Computed values

Formula	Space group	Functional	Result
SnCdMgO4	Imma	DFT-r2SCAN	field gradient Vzz (Sn) -11.6 ×10²¹ V/m²; field gradient's asymmetry (Sn) 0.69
InPdSr	Pnma	DFT-r2SCAN	field gradient Vzz (Sr) 3.26 ×10²¹ V/m²; field gradient's asymmetry (Sr) 0.04; quadrupole coupling size (Sr) 24.0 MHz; highest NQR line (Sr) 4.00 MHz; field gradient Vzz (In) -7.41 ×10²¹ V/m²; field gradient's asymmetry (In) 0.18
ordered KBr0.25Cl0.75	Cmmm	r2SCAN+rVV10	field gradient Vzz (Br) -0.63 ×10²¹ V/m²; field gradient's asymmetry (Br) 0.96; quadrupole coupling size (Br) 4.72 MHz; highest NQR line (Br) 2.70 MHz
Ag2CdSnS4	Pmn21	r2SCAN+rVV10	field gradient Vzz (Ag) -3.40 ×10²¹ V/m²; field gradient's asymmetry (Ag) 0.83; field gradient Vzz (Cd) 2.00 ×10²¹ V/m²; field gradient's asymmetry (Cd) 0.19; field gradient Vzz (Sn) 1.20 ×10²¹ V/m²; field gradient's asymmetry (Sn) 0.28
Sr2Ag2Al	Fdd2	DFT-r2SCAN	field gradient Vzz (Al) -0.77 ×10²¹ V/m²; field gradient's asymmetry (Al) 0.86; quadrupole coupling size (Al) 2.74 MHz; highest NQR line (Al) 0.743 MHz
GaFe3V	Cmcm	DFT-r2SCAN	field gradient Vzz (V) -0.76 ×10²¹ V/m²; field gradient's asymmetry (V) 0.16; quadrupole coupling size (V) 0.957 MHz; highest NQR line (V) 0.205 MHz; field gradient Vzz (Ga) 0.21 ×10²¹ V/m²; field gradient's asymmetry (Ga) 0.34
ScAuSe2	R-3m	r2SCAN+rVV10	field gradient Vzz (Sc) -0.32 ×10²¹ V/m²; field gradient's asymmetry (Sc) 0.00; quadrupole coupling size (Sc) 1.73 MHz; highest NQR line (Sc) 0.370 MHz; field gradient Vzz (Se) 15.9 ×10²¹ V/m²; field gradient's asymmetry (Se) 0.00
Sn3Ag2Ba3	Cmcm	DFT-r2SCAN	field gradient Vzz (Ag) 15.1 ×10²¹ V/m²; field gradient's asymmetry (Ag) 0.26
Li3MnTi2Se6	P-1	DFT-r2SCAN	field gradient Vzz (Mn) 1.69 ×10²¹ V/m²; field gradient's asymmetry (Mn) 0.08; quadrupole coupling size (Mn) 13.5 MHz; highest NQR line (Mn) 4.04 MHz; field gradient Vzz (Ti) 2.46 ×10²¹ V/m²; field gradient's asymmetry (Ti) 0.91
Ni6Nd3Si2	Im-3m	DFT-r2SCAN	field gradient Vzz (Ni) 1.35 ×10²¹ V/m²; field gradient's asymmetry (Ni) 0.35; quadrupole coupling size (Ni) 5.29 MHz; highest NQR line (Ni) 2.69 MHz; field gradient Vzz (Si) -1.73 ×10²¹ V/m²; field gradient's asymmetry (Si) 0.00
TbCsS2	P6_3/mmc	r2SCAN+rVV10	field gradient Vzz (Cs) -18.0 ×10²¹ V/m²; field gradient's asymmetry (Cs) 0.00; quadrupole coupling size (Cs) 1.49 MHz; highest NQR line (Cs) 0.319 MHz; field gradient Vzz (S) -0.163 ×10²¹ V/m²; field gradient's asymmetry (S) 0.00
IrRhY2Si2	Pmc2_1	DFT-r2SCAN	field gradient Vzz (Rh) 4.87 ×10²¹ V/m²; field gradient's asymmetry (Rh) 0.62